| Crystal | Symmetry | System | Theory | Result | experiment |
|---|---|---|---|---|---|
| NbTeF2 | P4/mmm | - | PBEsol | D_calc 4.883 g/cm3; average nearest-neighbor distance ⟨dNN⟩ 2.188 Å; lattice constant a 4.044 Å; c-axis lattice parameter 5.377 Å; ⟨dNN⟩ (Te site, 2-fold coordination) 2.688 Å | - |
| Pb3SiO8 | Cmmm | - | PBE | D_calc 8.376 g/cm3; average nearest-neighbor distance ⟨dNN⟩ 1.970 Å; lattice constant a 6.859 Å; unit-cell parameter b 6.868 Å; c-axis lattice parameter 6.545 Å; ⟨dNN⟩ (Pb site, 6-fold coordination) 2.201 Å | - |
| cubic C4Ta3Ti | Pm-3m | - | PBEsol | D_calc 12.39 g/cm3; average nearest-neighbor distance ⟨dNN⟩ 2.204 Å; lattice constant a 4.408 Å; ⟨dNN⟩ (Ti site, 6-fold coordination) 2.204 Å | - |
| cubic NiPt | Pm-3m | - | PBEsol | D_calc 16.55 g/cm3; average nearest-neighbor distance ⟨dNN⟩ 2.548 Å; lattice constant a 2.942 Å; ⟨dNN⟩ (Ni site, 8-fold coordination) 2.548 Å | - |
| rhombohedral BiGe2S5Sb | R3m | - | r2SCAN+rVV10 | D_calc 5.018 g/cm3; average nearest-neighbor distance ⟨dNN⟩ 2.622 Å; lattice constant a 3.842 Å; c-axis lattice parameter 49.42 Å | - |
| monoclinic GaN6Sc2Y3 | P2/m | - | r2SCAN | D_calc 5.428 g/cm3; average nearest-neighbor distance ⟨dNN⟩ 2.249 Å; lattice constant a 5.810 Å; unit-cell parameter b 3.300 Å; c-axis lattice parameter 8.146 Å; angle between the a and c axes of the conventional cell 91.35 degrees | - |
| metallic silver (Ag) | - | uniaxial strain ε = -3% along [110] | PBEsol | D_calc 10.88 g/cm3; average nearest-neighbor distance ⟨dNN⟩ 2.779 Å; shortest center-to-vertex distance in the Ag coordination polyhedron 2.779 Å; longest center-to-vertex distance in the Ag coordination polyhedron 2.878 Å; mean transverse strain ε_trans 1.078 % | unstrained Ag (cubic, Fm-3m): density = 10.49 g/cm³ |
| WO3 | P4/nmm | - | PBE | D_calc 6.718 g/cm3; average nearest-neighbor distance ⟨dNN⟩ 1.830 Å; lattice constant a 5.343 Å; c-axis lattice parameter 4.015 Å; min. NN distance for W 1.752 Å | a = 5.25, c = 3.915 Å (tetragonal, above 700 °C); WO3 (P21/c): density = 7.16 g/cm³ (crystalline, approximate) |
| monoclinic Ge3Ni4Pd4Si5 | Pm | - | PBEsol | D_calc 7.732 g/cm3; average nearest-neighbor distance ⟨dNN⟩ 2.344 Å; lattice constant a 5.899 Å; unit-cell parameter b 3.386 Å; c-axis lattice parameter 10.96 Å; angle between the a and c axes of the conventional cell 90.13 degrees | - |
| L10 AuCu | - | -2% (001) biaxial strain | PBE | D_calc 14.53 g/cm3; average nearest-neighbor distance ⟨dNN⟩ 2.727 Å; shortest center-to-vertex distance in the Cu coordination polyhedron 2.727 Å | unstrained AuCu (tetra-auricupride, P4/mmm): density = 15.03 g/cm³ |
| cubic AsLiMg | F-43m | uniaxial strain ε = +0.75% along [001] | PBE | D_calc 2.940 g/cm3; average nearest-neighbor distance ⟨dNN⟩ 2.690 Å; shortest center-to-vertex distance in the Li coordination polyhedron 2.690 Å; longest center-to-vertex distance in the Li coordination polyhedron 2.690 Å; mean transverse strain ε_trans -0.149 % | - |
| tetragonal Se4TiZr | P-4m2 | - | r2SCAN | D_calc 5.513 g/cm3; average nearest-neighbor distance ⟨dNN⟩ 2.621 Å; lattice constant a 4.547 Å; c-axis lattice parameter 6.626 Å; ⟨dNN⟩ (Se site, 2-fold coordination) 2.621 Å | - |